DFT results

Compound & Space group & System & Method & Remark & Result \\
\hline
CCrGaTa & P3̄m1, no. 164 & - & SOGGA & - & density of states within about 0.4 eV of the Fermi level 0.675 states/eV per atom \\
P₂SbSr₄ & I4̄2d, no. 122 & neutral Sb_P center, 28 atoms per supercell & GGA-PBEsol & - & density of states within about 0.4 eV of the Fermi level 0.711 states/eV per atom \\
K₄P₂Pt & R3̄m, no. 166 & - & r²SCAN+rVV10 & doubtful: a missing or small moment may come from starting with too little spin, or none & density of states within about 0.4 eV of the Fermi level 0.652 states/eV per atom \\
MgLa2Cu3Zn4 & P-4m2 & neutral Cu-on-Zn antisite (site 1 of 3), 40-atom cell & r²SCAN+SOC & - & density of states within about 0.4 eV of the Fermi level 0.678 states/eV per atom \\
CrGa₃Rh₄ & R3̄m, no. 166 & neutral Vac_Rh center (14-fold site), 32 atoms per supercell & LDA & - & density of states within about 0.4 eV of the Fermi level 0.646 states/eV per atom; spin polarisation near the Fermi level 52.07 %; net spin moment of the cell 13.14 μB; largest spin moment on one atom 3.228 μB \\
L12 CoNi₃ & Pm3̄m, no. 221 & - & r²SCAN & doubtful & density of states within about 0.4 eV of the Fermi level 1.284 states/eV per atom \\
Ag₃Ga₂ & R3̄, no. 148 & - & HISS & doubtful & density of states within about 0.4 eV of the Fermi level 0.201 states/eV per atom \\
AlSb₄SnZr₁₀ & C2, no. 5 & neutral Zr_Sb center, 32 atoms per supercell & HSE & - & density of states within about 0.4 eV of the Fermi level 0.572 states/eV per atom \\